Calculated properties

When the band of the bend of NH bonded to Mo and N (mixed with the rock of NH2 bonded to N; the higher in wavenumber of 2 such; one mode per cell) at the reacting site after the step O-MoCl4* + N2H4 → O-MoCl3(NHNH2)* + HCl (earlier: MoCl5 binds at O-H and loses Cl as HCl) on α-cristobalite SiO2(101) with 4.9 single silanols per nm² (1.6 nm² cell) is calculated with rev-vdW-DF2 (remark: not checked against measurements; the product may have lower forms), the surface-normal component of the infrared intensity per cell is 0.0 km/mol.